Computed values

originally bare (0001) face of alpha-Al2O3 after uptake of 15.3 HF molecules per square nanometer, reaction HF(g) → HF(surface, split or whole), surface unit cell of 1.37 nm² / r2SCAN+rVV10 (remark: not checked against measurements; a rebuilt layer, which a real surface needn't reach) / mean reaction energy (from zero up to this coverage): -1.71 eV / mean reaction energy (from 10.2 per nm² up to this coverage): -1.22 eV